## subsurface interstitial S under the stepped Ir(211) surface, 1.4 S atoms/nm², most stable site up to 2.15 Å deep
rev-vdW-DF2 results
remark: a host atom moved far off its site
S vibrational frequency (lowest of three modes, frozen lattice): 262 cm^-1
ν_mid(S) (middle of 3 modes, fixed host): 396 cm^-1
S local vibrational mode (LVM) frequency, highest of three, host frozen: 398 cm^-1